Calculated properties

Sr4In2Ga, (10-11) surface slab, slab thickness of about 14 Å, indexed in the ordered cell, Sr atoms nearest the surface replaced with Ba by PBEsol -> work function 2.65 eV
BaMgAg [P4/nmm], (100) surface, 4.7 Å film by r2SCAN (remark: doubtful: the cell may not be fully relaxed) -> mean distance to the nearest neighbour 2.965 Å, distance between the film's outermost nuclei 3.212 Å, shortest distance between two atoms 2.784 Å
Y2CuAl3 [P3m1], (11-20) surface, 4.4 Å film by r2SCAN+D3(BJ)-ATM -> density of states within about 0.2 eV of the Fermi level 0.782 states/eV per atom
NiAs-type AlP [P63/mmc], Cr substituting for Al, 1 in 18 by PBEsol -> density of states within about 0.4 eV of the Fermi level 0.188 states/eV per atom, spin polarisation near the Fermi level 12.54 %, net spin moment of the cell 2.856 μB, largest spin moment on one atom 2.530 μB
Mg3Ru3Ga2B [P-62m], neutral boron-on-ruthenium antisite, 27-site supercell by optB88-vdW -> density of states within about 0.4 eV of the Fermi level 0.365 states/eV per atom
Zn3InAlSe6 [R3] by GW (G0W0 from r2SCAN) -> theoretical widest gap near the Fermi level 2.587 eV, theoretical gap between filled and empty levels 2.587 eV
Ti2WNi [Fm-3m], neutral missing titanium atom, 32-site supercell by r2SCAN -> mean outward shift of the defect site's first shell of neighbours -0.064 Å, largest shift of a host atom 0.153 Å
Mg3TiRh4 [R-3m], (11-20) surface, slab thickness = 8.7 Å by PBEsol -> surface energy 1.88 J/m²
LaAu2ZnAl [F222] by MACE-MPA-0 (machine-learned potential) -> bulk modulus 80 GPa
La2LuScO6 [P3m1], (11-20) surface, slab thickness = 7.4 Å by SOGGA -> electron affinity 1.22 eV
LaN2 [I4/mmm], carbon-for-nitrogen substitution, 6.25% C-doped by PBEsol+D3(BJ) -> density of states within about 0.4 eV of the Fermi level 0.560 states/eV per atom
Ti2Rh4Ni2B [I4/mmm], (101) surface, 4.4 Å film by r2SCAN -> surface energy 2.32 J/m²